formula & space group & case & functional & remark & formation energy [eV per atom] \\
\hline
orthorhombic yttrium indium oxide & - & - & WC & doubtful: it includes the strain energy of another functional's geometry & -2.61 \\
cubic In2 Os1 Ti1 & F$\bar{4}$3m & - & vdW-DF-C09 & doubtful: it includes the strain energy of another functional's geometry & 0.16 \\
tetragonal Cd1 Ge2 P4 Sn1 & I$\bar{4}$ & - & DFT (r2SCAN) & - & 0.05 \\
tetragonal Cu1 Ti1 Y1 & P4/nmm & - & DFT-LDA & doubtful: it includes the strain energy of another functional's geometry & -0.05 \\
orthorhombic B1 Ga2 In2 N5 & Imm2 & - & vdW-DF-C09 & doubtful: it includes the strain energy of another functional's geometry & -0.39 \\
monoclinic Hf1 O4 Zn2 & C2/m & - & mBEEF & doubtful: it includes the strain energy of another functional's geometry & -2.51 \\
Zr2Ir & I4/mmm & - & AM05 & - & -0.58 \\
rhombohedral F6 Rh1 Sr1 & R$\bar{3}$ & - & DFT (r2SCAN) & - & -2.68 \\
TiVInC & P-6m2 & - & DFT (r2SCAN) & - & -0.64 \\
In4GaN2Sb3 & R3m & - & PET-OMat-S (machine-learned potential) & - & 0.23 \\
tetragonal Al1 Pb1 Re1 & P4/nmm & - & DFT (r2SCAN) & - & 0.20 \\
TiAu4Al3 & P4/mmm & - & DFT-LDA & - & -0.43 \\
monoclinic Al1 Cu1 Hg2 S3 Se1 & Cm & - & PET-OMAD-S (machine-learned potential) & - & -0.47 \\
triclinic Cu4 S3 Se5 Si2 Zn2 & P1 & - & PET-OMAD-S (machine-learned potential) & - & -0.46 \\
tetragonal Ba1 Cd3 Zn1 & I4mm & - & MS1 & - & -0.27 \\
trigonal Ca1 Sc2 Te3 & P$\bar{3}$m1 & - & DFT-LDA & - & -1.37 \\
tetragonal Ag2 Cd1 Pb1 Te4 & I$\bar{4}$2m & - & DFT (PBEsol) & - & -0.10 \\
SrAg3AlGa & P63/mmc & - & DFT-LDA & doubtful: it includes the strain energy of another functional's geometry & -0.26 \\
tetragonal Cd4 Hg1 Se1 Te4 & I$\bar{4}$ & - & DFT (PBEsol) & - & -0.37 \\
rhombohedral Ge1 Se3 Zn1 & R$\bar{3}$ & - & HSE06+D3(BJ) & - & -0.34 \\
trigonal Al1 As1 In2 P2 & P$\bar{3}$m1 & - & hybrid DFT (HSE06) & - & -0.13 \\
monoclinic As2 Be2 Bi2 Ge1 Sn1 & C2 & - & r2SCAN+rVV10 & doubtful: it includes the strain energy of another functional's geometry & 0.05 \\
trigonal As1 Ca1 Mg2 P1 & P$\bar{3}$m1 & 2/2 superlattice & PET-MAD-S 1.6 (machine-learned potential) & - & -1.14 \\
tetragonal Al2 Si1 Ti1 & I$\bar{4}$m2 & - & DFT (PBEsol) & - & -0.46 \\
tetragonal Cu1 Pt2 Zr1 & I4/mmm & - & r2SCAN+SOC & - & -0.87 \\
TaZr2S5Se & P3m1 & - & DFT (PBEsol) & doubtful: it includes the strain energy of another functional's geometry & -1.27 \\
trigonal C8 Ge3 Mo2 Ti3 & P3m1 & - & DFT-LDA & doubtful: it includes the strain energy of another functional's geometry & 0.33 \\
trigonal Mo3 N4 Ru1 & P$\bar{3}$m1 & - & DFT-LDA & - & -0.58 \\
orthorhombic Al2 Ga1 Ti3 & Cmmm & - & TM & - & -0.48 \\
orthorhombic Mo2 Ru1 Ti1 & Immm & - & optB88-vdW & - & -0.23 \\
monoclinic Cr2 Hf2 N6 Nb1 Ti1 & C2 & - & DFT (PBEsol) & - & -1.29 \\
Hf2InN & P63/mmc & - & DFT (PBEsol) & - & -1.13 \\